DFT results

ZrCoPt<sub>2</sub> in I4/mmm, (100) slab, slab thickness = 7.8 Å | LDA | work function φ 4.66 eV
NiI<sub>3</sub> in R-3, freestanding sheet, 1L nanosheet | HSE06+D3(BJ) | work function φ 6.24 eV
Cd<sub>2</sub>Hg<sub>4</sub>Se<sub>3</sub>Te<sub>3</sub> in Cm, neutral Te vacancy (next to 1 Cd and 3 Hg), 36-atom cell, chemical potentials of the pure elements | r2SCAN+D3(BJ) (remark: doubtful: it includes the strain energy of another functional's geometry) | defect formation enthalpy ΔH<sub>f</sub> 1.66 eV
Sc<sub>6</sub>NiZn<sub>5</sub> in Cmmm | HISS | computed energy band gap 0.00 eV
Y<sub>3</sub>CuAg<sub>2</sub> in P4/mmm | HSE06 (remark: doubtful) | N(E) within ~0.4 eV of E<sub>F</sub> 0.576 states/eV per atom
Mg<sub>2</sub>CdZn<sub>2</sub>Te<sub>5</sub> in I-4m2, Sb substitutional on Mg, 1 of 6 replaced | r2SCAN | net spin magnetic moment per cell 1 Bohr magnetons | maximum atom-resolved spin moment 0.364 Bohr magnetons
Zr<sub>3</sub>Au<sub>2</sub>In in P4/mmm, (101) slab, slab thickness = 12.0 Å | PBEsol | γ<sub>surf</sub> 1.79 J m⁻²
Ag<sub>4</sub>Sn<sub>3</sub>Se<sub>8</sub> in R-3m, neutral Se vacancy (4-fold site), 30-atom cell, chemical potentials of the pure elements | BEEF-vdW (remark: doubtful: it includes the strain energy of another functional's geometry) | defect formation enthalpy ΔH<sub>f</sub> 1.86 eV
In<sub>2</sub>TeSe in Cm, freestanding sheet, 2-layer-thick film | r2SCAN+D4 | computed energy band gap 1.36 eV
Rh<sub>5</sub>Si<sub>3</sub> in Pbam, (010) slab, slab thickness = 5.1 Å | WC (remark: doubtful: it includes the strain energy of another functional's geometry) | γ<sub>surf</sub> 2.22 J m⁻²
Mg<sub>3</sub>Nb<sub>6</sub>O<sub>11</sub> in P-3m1, Cu substitutional on Mg (4-fold site), 1 of 6 replaced | optB88-vdW (remark: doubtful) | net spin magnetic moment per cell 0.014 Bohr magnetons | maximum atom-resolved spin moment 0.003 Bohr magnetons
YCuP, (11-20) film, about 8 Å thick (on the ordered crystal's own axes), with Au for the outermost Cu | PBEsol | average nearest-neighbor distance ⟨d<sub>NN</sub>⟩ 2.471 Å | vertical distance between the top and bottom atoms 6.584 Å | nearest-neighbour distance from a substitution site to the rest of the slab 2.455 Å
Sc3RhCo2 in P4/mmm, (110) surface, 8.8 Å film | vdW-DF | N(E) within ~0.2 eV of E<sub>F</sub> 0.891 states/eV per atom | DOS spin polarization near E<sub>F</sub> -19.40 % | maximum atom-resolved spin moment 0.453 Bohr magnetons
CuPbF<sub>6</sub> in P-1, neutral Pb on the Cu site, periodic cell with 32 atoms | r2SCAN | net spin magnetic moment per cell 3 Bohr magnetons | maximum atom-resolved spin moment 0.832 Bohr magnetons
Sr<sub>2</sub>Bi<sub>2</sub>O<sub>2</sub>S<sub>3</sub> in C2/m, Sb substitutional on S (10-fold site), 1 of 9 replaced | PBEsol | net spin magnetic moment per cell 0.999 Bohr magnetons | maximum atom-resolved spin moment 0.311 Bohr magnetons
YAu<sub>2</sub>In in P6<sub>3</sub>/mmc, (11-20) slab, slab thickness = 9.4 Å | MACE-MPA-0 (machine-learned potential) | γ<sub>surf</sub> 0.85 J m⁻²
PdAl<sub>2</sub> in Fm-3m, Li substitutional on Pd, 1 of 8 replaced | HISS | N(E) within ~0.4 eV of E<sub>F</sub> 0.324 states/eV per atom
MgCd3ZnS3Se2 in Cm | LDA | conduction-band effective mass 0.11 m₀
Ni<sub>5</sub>AsTe<sub>2</sub> in I4/mmm, freestanding sheet, 1L nanosheet | rMS-RPBEl | N(E) within ~0.2 eV of E<sub>F</sub> 0.686 states/eV per atom
HfZrCoAs, (100)-cut slab, ~10 Å thick, indexed on the ordered crystal's axes | HSEsol | computed energy band gap 0.00 eV
Co<sub>2</sub>AgAl in P-6m2, (11-20) slab, slab thickness = 4.0 Å | r2SCAN+rVV10 | work function φ 4.41 eV
CaAuGa, (100)-cut slab, ~8 Å thick, indexed on the ordered crystal's axes | rev-vdW-DF2 | N(E) within ~0.2 eV of E<sub>F</sub> 0.679 states/eV per atom
TlCdSbCl<sub>6</sub> in P312, (11-20) slab, slab thickness = 6.8 Å | SCAN (remark: doubtful: it includes the strain energy of another functional's geometry) | γ<sub>surf</sub> 0.11 J m⁻²
Co5Ag3 in Imm2 | optPBE-vdW (remark: doubtful: it includes the strain energy of another functional's geometry) | formation energy from the elements 0.42 eV per atom
YTi<sub>2</sub>Rh<sub>3</sub> in P4/mmm, (110) slab, slab thickness = 8.7 Å | r2SCAN | N(E) within ~0.2 eV of E<sub>F</sub> 0.747 states/eV per atom
GaAlSb<sub>2</sub> in Pmn2<sub>1</sub>, (100) slab, slab thickness = 17.3 Å | rev-vdW-DF2 (remark: doubtful: it includes the strain energy of another functional's geometry) | γ<sub>surf</sub> 0.58 J m⁻²
KAg<sub>3</sub>ZrSe<sub>4</sub> in P-43m, Cd substitutional on Ag, doped with 16.7% cadmium | r2SCAN | average distance from the impurity site to the 4 nearest atoms 2.786 Å | ΔV/V (per-atom volumes) 2.299 %
zinc-blende mercuric selenide in F-43m | r2SCAN | unit cell dimension a 6.183 Å; vs expt.: a = 6.08 Å (zincblende)
VSe<sub>2</sub> (vanadium diselenide), I substitutional on Se in a sheet, doped with 12.5% iodine | HISS (remark: doubtful) | computed largest gap near E<sub>F</sub> 1.213 eV
LaPd<sub>4</sub>Ga in Cmmm, Pb substitutional on Ga, 1 of 6 replaced | PBEsol | ΔE<sub>sub</sub> 1.41 eV
MgHfBi in I4/mmm, Mo substituting for Hf, 1 in 10 | HSE12 | N(E) within ~0.4 eV of E<sub>F</sub> 0.316 states/eV per atom
spinel ZnGa2O4 in Fd-3m, Co substituting for Ga, 1 in 8 | r2SCAN | unit cell dimension a 8.295 Å | average distance from the impurity site to the 6 nearest atoms 1.934 Å | ΔV/V (per-atom volumes) -1.176 %